Mg8Au3Bi2 (Cmmm), (010) surface, 21.9 Å film
functional: DFT-HSE06
electronic DOS in a window of about ±0.2 eV centered on the Fermi energy: 0.230 states/eV per atom

IrRh3 intermetallic (#139), (100) slab, 9.5 Å thick film
functional: r2SCAN+SOC
remark: doubtful
electronic DOS in a window of about ±0.2 eV centered on the Fermi energy: 1.371 states/eV per atom

UPtIn intermetallic (#189), (10-10) slab, 12.6 Å thick film
functional: DFT-PBEsol
electronic DOS in a window of about ±0.2 eV centered on the Fermi energy: 2.324 states/eV per atom
spin polarization P close to the Fermi level: 70.31 %
largest local spin magnetic moment μ_spin: 2.216 μB

hafnium silver germanide HfAgGe2 (#129), (100) slab, 7.7 Å thick film
functional: DFT-HSE06
electronic DOS in a window of about ±0.2 eV centered on the Fermi energy: 0.412 states/eV per atom

titanium vanadium carbide Ti2VC2 (#12), (001) slab, 22.1 Å thick film
functional: DFT-PBEsol
electronic DOS in a window of about ±0.2 eV centered on the Fermi energy: 0.677 states/eV per atom

Ti3Fe4Ga intermetallic (#123), (110) slab, 6.2 Å thick film
functional: DFT-r2SCAN
remark: doubtful
electronic DOS in a window of about ±0.2 eV centered on the Fermi energy: 0.833 states/eV per atom
spin polarization P close to the Fermi level: -36.83 %
largest local spin magnetic moment μ_spin: 2.214 μB

Mn3Co5Ni2 (P4/mmm), (110) surface, 5.2 Å film
functional: DFT (LDA)
remark: not the ground state
electronic DOS in a window of about ±0.2 eV centered on the Fermi energy: 1.372 states/eV per atom
spin polarization P close to the Fermi level: -41.68 %
largest local spin magnetic moment μ_spin: 3.791 μB

W4Mo4Cr intermetallic (#69), (100) slab, 8.8 Å thick film
functional: HSE12s
remark: doubtful
electronic DOS in a window of about ±0.2 eV centered on the Fermi energy: 0.690 states/eV per atom

scandium hafnium carbide ScHf5C6, thin (010)-oriented layer, ~10 Å thick ({110} of the parent cubic lattice), outermost Hf replaced by Ti
functional: DFT-PBEsol
electronic DOS in a window of about ±0.2 eV centered on the Fermi energy: 0.467 states/eV per atom

NbW (Fd-3m), (111) surface, 14.8 Å film
functional: PBEsol+SOC
electronic DOS in a window of about ±0.2 eV centered on the Fermi energy: 0.796 states/eV per atom

ScPd4Ga2Al (R-3m), (10-10) surface, 5.1 Å film
functional: HSE12
electronic DOS in a window of about ±0.2 eV centered on the Fermi energy: 0.265 states/eV per atom

Ba4Ga intermetallic (#87), (101) slab, 11.6 Å thick film
functional: r2SCAN+rVV10
electronic DOS in a window of about ±0.2 eV centered on the Fermi energy: 1.136 states/eV per atom

barium nickel fluoride BaNiF6, thin (11-20)-oriented layer, ~11 Å thick, outermost F replaced by Cl
functional: DFT-r2SCAN
electronic DOS in a window of about ±0.2 eV centered on the Fermi energy: 0.199 states/eV per atom
spin polarization P close to the Fermi level: 71.15 %
largest local spin magnetic moment μ_spin: 1.223 μB

TaW2Mo2 intermetallic (#166)
functional: DFT-PBEsol
electronic DOS in a window of about ±0.2 eV centered on the Fermi energy: 0.426 states/eV per atom
VRH shear modulus G: 126.3 GPa
aggregate Young's modulus Y (VRH): 329.8 GPa
elastic stiffness coefficient c11: 443.1 GPa
elastic stiffness coefficient c12: 193.4 GPa
elastic stiffness coefficient c13: 207.7 GPa

Ag3Cu (P4/nmm)
functional: DFT-HSE06
electronic DOS in a window of about ±0.2 eV centered on the Fermi energy: 0.227 states/eV per atom

tantalum tungsten nitride TaW3N4 (#187), (11-20) slab, 7.2 Å thick film
functional: r2SCAN+SOC
electronic DOS in a window of about ±0.2 eV centered on the Fermi energy: 0.399 states/eV per atom

CaY3 intermetallic (#187), (11-20) slab, 3.6 Å thick film
functional: DFT-r2SCAN
remark: doubtful: the cells may differ in a second way, such as a distortion that only some of them made, so their differences needn't come from the stated change
electronic DOS in a window of about ±0.2 eV centered on the Fermi energy: 2.291 states/eV per atom

hafnium titanium nitride HfTi4N4 (#87), (001) slab, 8.4 Å thick film
functional: rev-vdW-DF2
electronic DOS in a window of about ±0.2 eV centered on the Fermi energy: 0.467 states/eV per atom

TiNbWAl intermetallic (#99), (110) slab, 6.9 Å thick film
functional: DFT-r2SCAN
electronic DOS in a window of about ±0.2 eV centered on the Fermi energy: 0.849 states/eV per atom

Sc3Zr (P4/mmm), (110) surface, 6.8 Å film
functional: DFT-HSE06
electronic DOS in a window of about ±0.2 eV centered on the Fermi energy: 1.272 states/eV per atom

BaPtAuBi2 intermetallic (#11), (100) slab, 10.0 Å thick film
functional: r2SCAN+SOC
electronic DOS in a window of about ±0.2 eV centered on the Fermi energy: 0.432 states/eV per atom

titanium vanadium sulfide TiVS3 (#11), (010) slab, 9.7 Å thick film
functional: BEEF-vdW
electronic DOS in a window of about ±0.2 eV centered on the Fermi energy: 0.651 states/eV per atom

Sc2Zr2N3 (C2/m), (001) surface, 5.4 Å film
functional: DFT-PBEsol
electronic DOS in a window of about ±0.2 eV centered on the Fermi energy: 0.893 states/eV per atom

lithium oxide LiO3 (#44), (100) slab, 4.1 Å thick film
functional: r2SCAN+rVV10
electronic DOS in a window of about ±0.2 eV centered on the Fermi energy: 0.660 states/eV per atom

Sr4RhAg intermetallic, thin (010)-oriented layer, ~14 Å thick, indexed on the ordered crystal's axes
functional: BEEF-vdW
electronic DOS in a window of about ±0.2 eV centered on the Fermi energy: 0.683 states/eV per atom

lanthanum zinc oxide La4Zn2O (#139)
functional: DFT-PBEsol
electronic DOS in a window of about ±0.2 eV centered on the Fermi energy: 0.641 states/eV per atom
VRH shear modulus G: 20.59 GPa
aggregate Young's modulus Y (VRH): 55.42 GPa
elastic stiffness coefficient c11: 110.3 GPa
elastic stiffness coefficient c12: 24.92 GPa
elastic stiffness coefficient c13: 42.80 GPa

La2Ir (P-3m1), (10-10) surface, 14.6 Å film
functional: MGGAC
electronic DOS in a window of about ±0.2 eV centered on the Fermi energy: 1.000 states/eV per atom

scandium nickel arsenide Sc2NiAs (#38), (010) slab, 7.3 Å thick film
functional: r2SCAN+rVV10
electronic DOS in a window of about ±0.2 eV centered on the Fermi energy: 0.593 states/eV per atom

HfAgZn intermetallic (#189), (10-10) slab, 13.4 Å thick film
functional: DFT-PBEsol
electronic DOS in a window of about ±0.2 eV centered on the Fermi energy: 0.762 states/eV per atom

niobium molybdenum selenide NbMoSe4 (#12), atomically thin sheet, 1L
functional: DFT (LDA)
electronic DOS in a window of about ±0.2 eV centered on the Fermi energy: 0.630 states/eV per atom

yttrium hafnium nitride YHf2N3 (#164), (11-20) slab, 8.1 Å thick film
functional: DFT-HSE06
electronic DOS in a window of about ±0.2 eV centered on the Fermi energy: 0.226 states/eV per atom

ε-Ti2N, (001) slab, 7.5 Å thick film
functional: BLYP
electronic DOS in a window of about ±0.2 eV centered on the Fermi energy: 1.048 states/eV per atom